(010) β-Ga2O3 hydroxylated to 5.8 bridging and 5.8 terminal OH/nm², C atom (in C6H18HfN3; bonded to 3 H and N; one of 6 alike) of the adsorbed product of the step O-H* + Hf(NMe2)4 → O-Hf(NMe2)3* + HNMe2, coverage 0.73 per nm² | r2SCAN ΔSCF on r2SCAN+rVV10 geometries (remark: not checked against measurements; the product may have lower forms) | core-level C 1s binding-energy shift (relative to C bonded to 3 H and N in gaseous Hf(NMe2)4) -0.92 eV | initial-state part of the C 1s shift (relative to C bonded to 3 H and N in gaseous Hf(NMe2)4) -0.11 eV | final-state (screening) part of the C 1s shift (relative to C bonded to 3 H and N in gaseous Hf(NMe2)4) -0.81 eV
bare Mo(110), C atom (bonded to 3 H and N; one of 4 alike) of intact adsorbed SiMe2(NMe2)2, coverage 0.89 per nm² | PBEsol ΔSCF on r2SCAN+rVV10 geometries (remark: not checked against measurements; at best metastable, as a reacted form is lower) | core-level C 1s binding-energy shift (relative to C bonded to 3 H and N in gaseous SiMe2(NMe2)2, after adding the adsorbate-free surface's work function) -0.39 eV
amorphous SiO2 surface with OH at an areal density of 4.1 nm⁻², C atom (in a molecule with no bond to the surface; bonded to 3 H and C; C-C 1.52 Å) of intact adsorbed (2,4-dimethylpentadienyl)(ethylcyclopentadienyl)ruthenium, coverage 0.69 per nm² | r2SCAN ΔSCF on r2SCAN+rVV10 geometries (remark: not checked against measurements; one small patch, and a learned potential made the glass; the surface is metastable, as it has a lower form) | core-level C 1s binding-energy shift (relative to C bonded to 3 H and C in gaseous Ru(EtCp)(dmpd), 1.52 Å from its heavy neighbour) -0.40 eV | initial-state part of the C 1s shift (relative to C bonded to 3 H and C in gaseous Ru(EtCp)(dmpd), 1.52 Å from its heavy neighbour) 0.29 eV | final-state (screening) part of the C 1s shift (relative to C bonded to 3 H and C in gaseous Ru(EtCp)(dmpd), 1.52 Å from its heavy neighbour) -0.69 eV
uncovered (0001) face of ruthenium, C atom (bonded to 2 H, C and Si) of intact adsorbed Si(nPr)Cl3, coverage 0.99 per nm² | r2SCAN ΔSCF on r2SCAN+rVV10 geometries (remark: not checked against measurements; at best metastable, as a reacted form is lower) | core-level C 1s binding-energy shift (relative to C bonded to 2 H, C and Si in gaseous Si(nPr)Cl3, after adding the adsorbate-free surface's work function) -0.98 eV | initial-state part of the C 1s shift (relative to C bonded to 2 H, C and Si in gaseous Si(nPr)Cl3, after adding the adsorbate-free surface's work function) 1.15 eV | final-state (screening) part of the C 1s shift (relative to C bonded to 2 H, C and Si in gaseous Si(nPr)Cl3, after adding the adsorbate-free surface's work function) -2.13 eV
uncovered (0001) face of cobalt, C atom (in CH3; bonded to 3 H, and to 3 Co of the surface) of reacted AlMe2Cl (split into CH3Al (on Co), CH3 (on Co) and Cl (on Co)), coverage 1.19 per nm² | RPBE ΔSCF on r2SCAN+rVV10 geometries (remark: not checked against measurements; other products may be lower) | core-level C 1s binding-energy shift (relative to C bonded to 3 H and Al in gaseous AlMe2Cl, after adding the adsorbate-free surface's work function) -1.21 eV
clean C54-TiSi2(001) slab, C atom (bonded to O and 2 C, and to Si of the surface) of intact adsorbed acetone, coverage 0.64 per nm² | RPBE ΔSCF on r2SCAN+rVV10 geometries (remark: not checked against measurements; the thin slab distorts; the surface is metastable, as it has a lower form) | core-level C 1s binding-energy shift (relative to C bonded to O and 2 C in gaseous acetone, after adding the adsorbate-free surface's work function) -4.15 eV
bare NiAl(110), C atom (bonded to O and 2 C, and to Ni of the surface; one of 2 alike) of intact adsorbed hexafluoroacetylacetone (enol), coverage 1.08 per nm² | RPBE ΔSCF on r2SCAN+rVV10 geometries (remark: not checked against measurements) | core-level C 1s binding-energy shift (relative to C bonded to O and 2 C in gaseous Hhfac, 1.31, 1.36 and 1.52 Å from its heavy neighbours, after adding the adsorbate-free surface's work function) -3.54 eV
pristine β-Si3N4(0001), C atom (bonded to 3 H and Al) of intact adsorbed AlMe2Cl, coverage 0.67 per nm² | r2SCAN ΔSCF on r2SCAN+rVV10 geometries (remark: not checked against measurements; the surface is metastable, as it has a lower form; at best metastable, as a reacted form is lower) | core-level C 1s binding-energy shift (relative to C bonded to 3 H and Al in gaseous AlMe2Cl) 0.22 eV | initial-state part of the C 1s shift (relative to C bonded to 3 H and Al in gaseous AlMe2Cl) 1.30 eV | final-state (screening) part of the C 1s shift (relative to C bonded to 3 H and Al in gaseous AlMe2Cl) -1.08 eV
clean AlN(10-10) slab, C atom (in C3H7O; bonded to 3 H and C; C-C 1.54 Å) of reacted iPrOH (split into C3H7O (on Al) and H (on N)), coverage 1.08 per nm² | HSE06 ΔSCF on r2SCAN+rVV10 geometries (remark: not checked against measurements; other products may be lower) | core-level C 1s binding-energy shift (relative to C bonded to 3 H and C in gaseous iPrOH) -0.95 eV
clean TiN(100) slab, C atom (bonded to 3 H and C; one of 2 alike) of intact adsorbed 3-hexyne, coverage 0.86 per nm² | PBEsol ΔSCF on r2SCAN+rVV10 geometries (remark: not checked against measurements; a bond of the surface opens; the hole is probably overscreened in this small cell) | core-level C 1s binding-energy shift (relative to C bonded to 3 H and C in gaseous hexyne, after adding the adsorbate-free surface's work function) -2.12 eV
corundum (aluminium oxide), C_Al-Mg_Al pair, charge 0, atom: C with 3 O at 1.28 to 1.32 Å, part of the defect | r2SCAN ΔSCF (remark: such values missed their lab check; less sure, as charge may have moved towards the hole) | core-level C 1s binding-energy shift (relative to C on Al's site at charge +1) -0.43 eV | final-state (screening) part of the C 1s shift (relative to C on Al's site at charge +1) 0.06 eV
amorphous InGaZnO4 surface with OH at an areal density of 6.9 nm⁻², C atom (in C3H8AlO2; bonded to 3 H and C; one of 2 alike) of the adsorbed product of the step O-AlMe(OiPr)* + H2O → O-Al(OH)(OiPr)* + CH4 (earlier: AlMe2(OiPr) monomer binds at O-H and loses Me as CH4), coverage 0.86 per nm² | HSE06 ΔSCF on r2SCAN+rVV10 geometries (remark: not checked against measurements; one small patch, and a learned potential made the glass; the surface is metastable, as it has a lower form; the product may have lower forms) | core-level C 1s binding-energy shift (relative to C bonded to 3 H and C in gaseous AlMe2(OiPr)) -0.49 eV
Cl/Si(100)-(2×1) (1 ML, one Cl per dimer atom), C atom (in C4H10AlO; bonded to 3 H and C; one of 2 alike) of reacted AlMe2(OiPr) (split into C4H10AlClO (with Cl from the slab, with no bond to the surface) and CH3 (on Si)), coverage 0.85 per nm² | PBEsol ΔSCF on r2SCAN+rVV10 geometries (remark: not checked against measurements; other products may be lower) | core-level C 1s binding-energy shift (relative to C bonded to 3 H and C in gaseous AlMe2(OiPr)) -0.88 eV
uncovered (111) face of rhodium, C atom (in C2H5Ga; bonded to 3 H and C) of reacted GaEt3 (split into C2H5Ga (on Rh) and 2 × C2H5 (on Rh)), coverage 1.01 per nm² | PBEsol ΔSCF on r2SCAN+rVV10 geometries (remark: not checked against measurements; other products may be lower; the hole is probably overscreened in this small cell; a charge-transfer final state, so the main line may lie higher) | core-level C 1s binding-energy shift (relative to C bonded to 3 H and C in gaseous GaEt3, after adding the adsorbate-free surface's work function) -0.28 eV
hydroxylated monoclinic HfO2 (-111) facet with 2.3 terminal OH and 2.3 μ-OH groups per nm², C atom (bonded to 2 O and C) of intact adsorbed tBuCOOH, coverage 0.76 per nm² | HSE06 ΔSCF on r2SCAN+rVV10 geometries (remark: not checked against measurements; at best metastable, as a reacted form is lower; less sure, as electrons probably drifted into a level that the hole pulls down) | core-level C 1s binding-energy shift (relative to C bonded to 2 O and C in gaseous tBuCOOH) -0.61 eV
nitrided SiO2 on 4H-SiC(11-20), C atom (bonded to 4 Si at 1.91 to 1.96 Å; 0.6 Å into the 4H-SiC from the interface) in a stack | PBEsol ΔSCF on HSE06 geometries (remark: atoms' shifts narrowly missed their lab check; one small model of the interface) | core-level C 1s binding-energy shift (relative to the mean line inside the 4H-SiC) 0.73 eV | initial-state part of the C 1s shift (relative to the mean line inside the 4H-SiC) 0.62 eV | final-state (screening) part of the C 1s shift (relative to the mean line inside the 4H-SiC) 0.11 eV
uncovered (111) face of copper, C atom (bonded to H, C and S; one of 2 alike) of intact adsorbed thiophene, coverage 1.14 per nm² | RPBE ΔSCF on r2SCAN+rVV10 geometries (remark: not checked against measurements) | core-level C 1s binding-energy shift (relative to C bonded to H, C and S in gaseous thiophene, after adding the adsorbate-free surface's work function) -1.29 eV
clean NiSi(010) slab (Miller indices referred to the Pnma cell with b shortest), C atom (in C5H5; bonded to H and 2 C, and to Ni of the surface; one of 4 alike) of reacted MgCp2 (split into C5H5Mg (on Ni) and C5H5 (on Ni and Si)), coverage 0.89 per nm² | r2SCAN ΔSCF on r2SCAN+rVV10 geometries (remark: not checked against measurements; the thin slab distorts; the surface is metastable, as it has a lower form; other products may be lower) | core-level C 1s binding-energy shift (relative to C bonded to H, 2 C and Mg in gaseous MgCp2, after adding the adsorbate-free surface's work function) -0.85 eV | initial-state part of the C 1s shift (relative to C bonded to H, 2 C and Mg in gaseous MgCp2, after adding the adsorbate-free surface's work function) 1.77 eV | final-state (screening) part of the C 1s shift (relative to C bonded to H, 2 C and Mg in gaseous MgCp2, after adding the adsorbate-free surface's work function) -2.62 eV
uncovered (110) face of tungsten, C atom (in C6H15NSi; bonded to H, N and 2 C; one of 2 alike) of reacted SiH3(NiPr2) (split into C6H16NSi (on W) and H (on W)), coverage 0.88 per nm² | RPBE ΔSCF on r2SCAN+rVV10 geometries (remark: not checked against measurements; other products may be lower) | core-level C 1s binding-energy shift (relative to C bonded to H, N and 2 C in gaseous SiH3(NiPr2), after adding the adsorbate-free surface's work function) -0.89 eV
C (space group Fd-3m), As on C's site next to O on C's site, charge +1, atom: C with 1 O at 1.42 Å and 3 C at 1.49 to 1.59 Å, 1.4 Å from the defect | r2SCAN ΔSCF (remark: such values missed their lab check) | core-level C 1s binding-energy shift (relative to the perfect crystal) 2.75 eV | initial-state part of the C 1s shift (relative to the perfect crystal) 2.71 eV | final-state (screening) part of the C 1s shift (relative to the perfect crystal) 0.04 eV
clean RuAl(110) slab, C atom (in C4H9S; bonded to 3 H and C) of reacted BuSH (split into C4H9S (on Ru) and H (on Ru)), coverage 1.00 per nm² | r2SCAN ΔSCF on r2SCAN+rVV10 geometries (remark: not checked against measurements; other products may be lower) | core-level C 1s binding-energy shift (relative to C bonded to 3 H and C in gaseous BuSH, after adding the adsorbate-free surface's work function) -1.24 eV | initial-state part of the C 1s shift (relative to C bonded to 3 H and C in gaseous BuSH, after adding the adsorbate-free surface's work function) 0.67 eV | final-state (screening) part of the C 1s shift (relative to C bonded to 3 H and C in gaseous BuSH, after adding the adsorbate-free surface's work function) -1.91 eV
bare Ir(111), C atom (bonded to 2 H, C and S) of intact adsorbed BuSH, coverage 0.98 per nm² | r2SCAN ΔSCF on r2SCAN+rVV10 geometries (remark: not checked against measurements) | core-level C 1s binding-energy shift (relative to C bonded to 2 H, C and S in gaseous BuSH, after adding the adsorbate-free surface's work function) -0.92 eV | initial-state part of the C 1s shift (relative to C bonded to 2 H, C and S in gaseous BuSH, after adding the adsorbate-free surface's work function) 1.59 eV | final-state (screening) part of the C 1s shift (relative to C bonded to 2 H, C and S in gaseous BuSH, after adding the adsorbate-free surface's work function) -2.51 eV
ZrO2(-111) (monoclinic, clean surface), C atom (bonded to O and Mo; one of 5 alike) of intact adsorbed Mo(CO)6, coverage 0.75 per nm² | r2SCAN ΔSCF on r2SCAN+rVV10 geometries (remark: not checked against measurements) | core-level C 1s binding-energy shift (relative to C bonded to O and Mo in gaseous hexacarbonylmolybdenum) -1.43 eV | initial-state part of the C 1s shift (relative to C bonded to O and Mo in gaseous hexacarbonylmolybdenum) -0.48 eV | final-state (screening) part of the C 1s shift (relative to C bonded to O and Mo in gaseous hexacarbonylmolybdenum) -0.95 eV